First-principles data

With HSE06 on r²SCAN geometries, we obtain for Zn2SnO4 (P4122), with 12.5% of Zn replaced by Zr (3.1 × 10^21 cm^-3) (neutral dopant in a periodic supercell, site coordinated by 4 O, undoped r2SCAN lattice parameters, site symmetry 1, without SOC) (remark: not checked against measurements; the host is distorted throughout the cell; another form is close in energy, and other methods may prefer it) a calculated band centre of the second-lowest impurity band in the band gap above the VBM of 2.09 eV, a calculated E − EV at the bottom of the second-lowest in-gap impurity band of 1.61 eV, a calculated highest energy of the second in-gap impurity band from the bottom above the top of the valence band of 2.25 eV, an occupation fraction of the 2nd-lowest gap-state impurity band of 100 %, a fraction on the zirconium atom of the second-lowest impurity band in the gap of 6 % and a projection onto Zr's neighbours of the second-lowest in-gap impurity band of 8 %.
With DD-PBE0, we obtain for one added water molecule (whole or as two hydroxyls) in amorphous In-Zn oxide (In:Zn = 1:3) (at a site beside a void where it rests at charge 0 as two hydroxyls, with O bonded to Zn at 2.00 Å, In at 2.14 Å, Zn at 2.15 Å, and O bonded to Zn at 1.94 Å, Zn at 2.02 Å, Zn at 2.10 Å) (remark: a learned potential made the glass; not checked against measurements, and a related check on crystals missed; one site in one model; includes a lasting rearrangement of the glass) an energy of the hydroxyl pair with respect to the undissociated molecule of -0.46 eV.
Calculations on the band of the Si-C stretch of CH3 bonded to Si (the lower in wavenumber of 2 such; one mode per cell) at the reacting site after the step SiMe3* → SiMe2* + Me* (earlier: SiMe3(NMe2) dissociates at its bond to NMe2) on bare Ru(0001) (1.0 nm² cell) with r²SCAN+rVV10 (remark: such values missed their lab check in r2SCAN+rVV10; the product may have lower forms) yield a ν̃_harm of 601 cm^-1 and a harmonic wavenumber after deuteration (H → D) of 565 cm^-1.
With HSE06, we obtain for the complex formed by a gallium-on-arsenic antisite defect and nitrogen substituting for arsenic in zinc-blende GaAs (charge +1, spin 1/2, about C1 symmetry, nucleus: N with 4 Ga at 2.03 to 2.07 Å, part of the defect, 3.99 Å from the atom with the most spin) a principal component of A(¹⁴N) with the smallest absolute value of 0.02 MHz, a principal component of A(¹⁴N) with the second-largest magnitude of -0.76 MHz, a ¹⁴N HFC tensor principal value of greatest magnitude of -1.01 MHz and a core polarisation term of the ¹⁴N isotropic HFCC of -0.12 MHz.
With PBEsol on HSE06 geometries, we obtain for Fe on Si's site in zinc-blende SiGe in F-43m (an ordered alloy, charge -2, spin 2, about Td symmetry, nucleus: Ge with 4 Si at 2.39 to 2.40 Å, 9.92 Å from the atom with the most spin, mean of 12 alike) (remark: a mean over unlike nuclei or directions) a net spin within the atom's Voronoi cell of 0.002 electrons.
With RPBE on r²SCAN geometries, we obtain for Rh on P's site in MoP in P-6m2 (remark: not checked against measurements) a heat of solution of rhodium (references: bulk Rh and bulk P) of 3.29 eV.
Calculations on the reaction of Nb(NH2)2F3 with NH3 to form Nb(NH2)3F2 and HF in the gas phase with collision-limit rate theory on ωB97M-V//ωB97X-D3(BJ) (remark: this method missed its lab check on rates; no saddle was found, and the real rate may be far lower; a second search found a slower path, over a saddle) yield a log10 rate constant (upper bound, cm3 molecule-1 s-1, 100 °C, high-P limit) of -22.2, a log10 rate constant (upper bound, cm3 molecule-1 s-1, 200 °C, high-P limit) of -19.5, a log10 rate constant (upper bound, cm3 molecule-1 s-1, 300 °C, high-P limit) of -17.7 and a log10 rate constant (upper bound, cm3 molecule-1 s-1, 400 °C, high-P limit) of -16.4.
With ωB97X-D3(BJ), we obtain for the gas-phase abstraction Co(Me-amd)2 + OH → Co(CH3NC(CH2)NCH3)(Me-amd) + H2O (Me-amd: N,N'-dimethylacetamidinate) (remark: a ground state's spin is unsure) a Co Hirshfeld charge (first product) of 0.37 e.